| Formula | Symmetry | System | Theory | Remark | Result | experiment |
|---|---|---|---|---|---|---|
| KMoAs | P63/m | - | r2SCAN | - | net magnetic moment μ 0.00 Bohr magnetons per atom | - |
| MgNiO2 | R-3m, #166 | temperature: 300 | Boltzmann equation in the hybrid HSE06 | without scattering by spins | mean phonon thermal conductivity at 300 K from Boltzmann transport with the HSE06 hybrid functional 24.56 W/(m·K); HSE06 Boltzmann-transport lattice thermal conductivity κl along the poorest-conducting direction at 300 K 21.54 W/(m·K); max-to-min anisotropy ratio of the phonon thermal conductivity at 300 K from HSE06 BTE calculations 1.21 | - |
| Tb4Ga2O9 | P21/c | - | r2SCAN | - | E_f -3.28 eV per atom | - |
| SmPd5Au4 | Cmmm | - | r2SCAN | 4f moments left out | net magnetic moment μ 0.00 Bohr magnetons per atom | - |
| AsS3Sc | P2_1/m, #11 | - | r2SCAN+rVV10 | - | computed Eg 0.92 eV | - |
| delta3-molybdenum mononitride | - | - | r2SCAN+rVV10 | - | hyperbolic bandwidth 0.00 eV; CIELAB chroma 4; CIE 1976 lightness (L*) 78; a* 3; CIELAB b* 3; smallest principal value of ħω_p 3.40 eV | - |
| HfNTa | P4/nmm, #129 | - | PBEsol | - | V/N 13.8 A^3/atom | - |
| AlBeZr | P-6m2, #187 | - | r2SCAN+rVV10 | - | V/N 15.7 A^3/atom | - |
| MnHg2Ga4Sn2 | P2/m | - | r2SCAN | - | net magnetic moment μ 0.00 Bohr magnetons per atom | - |
| NaLiZn3Ge3P4S4 | P-4 | - | HSE06 | - | E_f -0.60 eV per atom | - |
| HfSSe | P2_1/m, #11 | - | r2SCAN+rVV10 | - | V/N 24.0 A^3/atom | - |
| CGaNSi | R3m, #160 | - | r2SCAN | - | computed Eg 2.56 eV | - |
| ScTc4Zr | P6_3mc, #186 | (20-23) surface | r2SCAN | - | surface energy per unit area 2.66 J m-2 | - |
| Mg2Ni3O8 | P6_3mc, #186 | temperature: 300, bands: hse06, doping: 19 | r2SCAN's bands fitted to HSE06's (with spin-orbit coupling) | - | HSE06+SOC band gap of the bands used (negative for band overlap) 2.06 eV | - |
| CaMgTe2 | P-3m1, #164 | bands: hse06, direction: fastest, kelvin: 300, field: 100, length: 50 | ensemble Monte Carlo (on r2SCAN's valleys corrected by HSE06) | - | maximum of the electron velocity–field curve 1.02 10⁷ cm/s; field E at which electron vd reaches 90% of v_max 120 kV/cm; v_drift (electrons, F = 100 kV/cm) 0.83 10⁷ cm/s; average electron energy at 100 kV/cm 0.088 eV; transient electron drift velocity averaged over the initial 50 nm at 100 kV/cm 0.79 10⁷ cm/s; longitudinal electron mobility (∥ E, Monte Carlo) 110 cm² V⁻¹ s⁻¹ | - |
| A-gadolinium oxide | - | - | r2SCAN | - | maximum on-site magnetic moment 6.84 μB; saturation magnetization 0.00 T; E(lowest non-FM order) − E(FM) -5 meV per magnetic atom | - |
| Mo2O6W | P4_2nm, #102 | - | r2SCAN+U | - | maximum on-site magnetic moment 1.62 μB; saturation magnetization 0.67 T; absolute DOS spin polarization at EF 100 %; E(lowest non-FM order) − E(FM) 14 meV per magnetic atom | - |
| tin dioxide (SnO2) | Pbcn, #60 | - | r2SCAN | - | density 6.95 g/cm³; decomposition energy ΔEd (compound minus competing phases) 11 meV/atom; cohesive energy 4.84 eV per atom | SnO2 (P42/mnm): density = 6.99 g/cm³; SnO2 (tetragonal, P42/mnm): cohesive energy = 4.7372 eV per atom (0 K) |
| Cl3Cu5S2 | P3m1, #156 | - | r2SCAN, from the optical spectrum | - | ħω_p (Drude) 2.35 eV | - |
| B19 IrMo | - | - | r2SCAN | - | computed Eg 0.00 eV | band gap = 0 eV (a metal, no gap) |
| B3Be2C2N7 | P1, #1 | - | rev-vdW-DF2 | - | E_f -0.90 eV per atom | - |
| Be2PoTe | I-42d, #122 | - | HSE06 | - | V/N 23.6 A^3/atom | - |
| CHf3O4 | Cmcm, #63 | - | r2SCAN, of the electrons alone, at long wavelengths | - | optical anisotropy Δn 0.292; index of refraction (n) 2.312 | - |
| alpha-sodium aluminate | R-3m, #166 | - | G0W0 from r2SCAN | - | minimum vertical band gap from one-shot GW with spin-orbit coupling 8.56 eV; computed ΔEg (direct minus fundamental, SOC-corrected G0W0) 0.00 eV | - |
| CuMg5O6 | Pmma, #51 | - | r2SCAN+U | - | modulus of rigidity (G) 119 GPa; E 288 GPa | - |
| Mn2PdF6 | Cm | - | r2SCANh | - | net magnetic moment μ 0.00 Bohr magnetons per atom | - |
| zirconium silicon telluride (ZrSiTe) | P4/nmm, #129 | - | rev-vdW-DF2 | - | E_f -0.83 eV per atom | - |
| spinel magnesium chromite | - | - | r2SCAN+U | - | E(lowest collinear) − E(noncollinear) 0.0 meV per magnetic atom; noncollinear stabilization energy with the crystal structure held fixed 0.0 meV per magnetic atom; energy lowering from the most stable planar or collinear to a non-coplanar spin structure 0.0 meV per magnetic atom; stabilisation energy of the lowest-energy order found (collinear or non-collinear) with respect to the candidate's own magnetic order 0.0 meV per magnetic atom; m_net per magnetic atom (spins free to rotate) 0.00 μB; magnetisation with non-collinear order allowed 0.00 T | - |
| Ir2LiLuSn2 | P6_3/mmc, #194 | - | PBEsol | - | modulus of rigidity (G) 38 GPa; E 104 GPa | - |
| Be4S5 | C2/c, #15 | - | HSE06 | - | computed smallest direct gap 3.66 eV | - |
| Pd3S | Cmcm, #63 | (001) surface | r2SCAN | - | surface energy per unit area 1.06 J m-2 | - |
| Mg2Al3Si5 | Pm | (11-1) surface | r2SCAN | - | surface energy per unit area 0.70 J m-2 | - |